{"compound": "gaseous TiF2", "method": "ωB97M(2)//PBE0-D3(BJ)", "energy of the broken-symmetry singlet relative to the triplet [kJ mol⁻¹]": 36.6}
{"compound": "gaseous Fe(PF3)4", "method": "r2SCAN-D4//PBE0-D3(BJ)", "energy of the broken-symmetry singlet relative to the triplet [kJ mol⁻¹]": 38.0}